According to r²SCAN, ordered Hf₀.₇₅Ti₀.₂₅O₂ (space group P4̄3m) has a minimum optical phonon frequency ω_min at the Γ point (imaginary modes negative) of 101.1 1/cm, an average high-frequency dielectric constant of 5.072, a n_avg (long-wavelength limit, mean over directions) of 2.252 and a birefringence n∥ − n⊥ relative to the optic axis of 0.000.